Simulation summary

According to DFT (r2SCAN), an O atom (bonded to 3 In and 1 Ga; 2.91 Å from the defect) at an O vacancy holding one H (charge -1; as H on metal; the missing O was bonded to 2 In and 1 Ga; nearest metals Zn at 1.7 Å, In at 2.0 Å, In at 2.5 Å, Zn at 3.0 Å and Ga at 3.5 Å) in non-crystalline InGaZnO4 formed by cooling at 270 kelvin per picosecond (remark: not checked against measurements; a learned potential made the glass; it may ionize in a larger cell; metals trap two of the electrons, and in HSE06 such forms are almost never as stable as charge +1; without the cell's charged background, about 0.2 eV higher per unit of positive charge; with the core hole its sign may differ) has an initial-state O 1s binding-energy shift (relative to its element's mean in the defect-free film) of 0.36 eV and an initial-state O 1s binding-energy shift (relative to the same atom without the defect) of -0.26 eV.
At the r2SCAN+rVV10 level, the band of the Si-H stretch of SiH2 bonded to Ge and Si (2 modes per cell) at the reacting site after the step Si2H6(g) → Si2H5* + H* (at two bonded surface atoms (bare Ge and bare Ge)) on Si(110) surface with all other sites capped by H (computational cell 1.3 nm² in area) (remark: the product may have lower forms) shows a harmonic wavenumber (intensity-weighted mean) of 2176 cm-1, an anharmonic wavenumber (Morse estimate) of 2098 cm-1 and a harmonic wavenumber with D in place of H of 1564 cm-1.
According to rev-vdW-DF2, the reaction HI* + O* → OH* + I* on Mo(321) (remark: this method missed its lab check) has an activation barrier from the separately adsorbed reactants of 0.04 eV.
According to transition-state theory on r2SCAN+rVV10, the reaction Ti-O + H2 → Ti-H + H-O of one molecule with one Ti-O bond in amorphous TiO2 (at one 1.87 Å bond picked for a low transition state, with the attacked Ti bonded to 5 O, and the leaving O to 3 Ti at angles of 101° and 124° to the bond) (remark: not checked against measurements; a learned potential made the glass; other bonds change too; the search is unsure in glasses with a metal; reducing the cations instead may be far more favourable; includes the molecule's move from another atom, where it may react more easily; the attacked bond doesn't fully break; no tunnelling or back reaction) has a log10 of the rate constant in s⁻¹ (once the molecule is beside the bond, 400 °C) of 10.4 and a log10 of the rate constant in s⁻¹ (once the molecule is beside the bond, 900 °C) of 11.5.
According to HSE06 + Boltzmann transport with a constant relaxation time, HfGeTe (space group P4/nmm) (r2SCAN structure) (remark: the same calculation in r2SCAN missed its lab check on Hall coefficients for a constant mean free path; so anisotropic that a polycrystal's value can lie far from the mean) has an ordinary weak-field Hall coefficient at 295 K (negative if electron-like) (field along a) of -1.42 ×10⁻¹⁰ m³/C, an ordinary weak-field Hall coefficient at 295 K (negative if electron-like) (field along c) of 1.59 ×10⁻¹⁰ m³/C and an ordinary weak-field Hall coefficient at 295 K (negative if electron-like) (averaged over directions) of -0.419 ×10⁻¹⁰ m³/C.
According to transition-state theory on r2SCAN+rVV10, the reaction O-H* + MoO2Cl2 → O-MoO2Cl* + HCl at a full inhibitor layer of butanoic acid (bound by nPrCOOH + OH* → C4H7O2* + H2O; 4.5 per nm²) on amorphous Al2O3 with 7.2 OH per nm² (1.11 nm² cell, gas at 10 Pa) (remark: not checked against measurements; from a constrained structure, not a true saddle; one patch of a glass that a learned potential made; the constraint may raise the top; the slab has a lower form; the true top may be higher; with estimated vibrations) has a log10 of the net rate per site in s⁻¹, ignoring competing reactions (250 °C) of -17.5, a log10 of the net rate per site in s⁻¹, ignoring competing reactions (400 °C) of -13.7 and a log10 of the net rate per site in s⁻¹, ignoring competing reactions (550 °C) of -11.2.
At the DFT (r2SCAN) level, a Zn atom (neighbours O at 1.96, 1.98, 1.98, 2.02 and 2.36 Å; nearest metal Ga at 3.07 Å; 2.06 Å from the defect) at an O vacancy holding one H (charge 0; as H on metal; the missing O was bonded to 2 Ga and 1 Zn; nearest metals Ga at 1.6 Å, Ga at 1.8 Å, Zn at 2.1 Å, Ga at 3.2 Å and Ga at 3.3 Å) in gallium zinc oxide (amorphous, 2 Ga per 1 Zn) (remark: not checked against measurements; a learned potential made the glass; the isotropic part lacks core polarization; this form is never the stable one in HSE06) shows an isotropic ⁶⁷Zn hyperfine coupling of -5.1 MHz, a principal ⁶⁷Zn hyperfine value (smallest in size) of -4.7 MHz, a principal ⁶⁷Zn hyperfine value (middle in size) of -5.2 MHz and a principal ⁶⁷Zn hyperfine value (largest in size) of -5.4 MHz.
At the r2SCAN+rVV10 level, the reaction OH* + AcOH → OAc* + H2O (AcOH = acetic acid) on amorphous SiO2 with 4.1 OH per nm² (1.45 nm² cell) (remark: one patch of a glass that a learned potential made; the slab has a lower form) shows a H-O distance at the transition state (a bond that the reaction forms) of 1.22 Å, a Si-O distance at the transition state (a bond that the reaction forms) of 1.84 Å, a O-H distance at the transition state (a bond that the reaction breaks) of 1.17 Å, a Si-O distance at the transition state (a bond that the reaction breaks) of 1.78 Å, a lower bound on the transition state's imaginary frequency of 210 cm-1 and a zero-point correction to the transition-state energy (relative to the separated reactants) of -0.03 eV.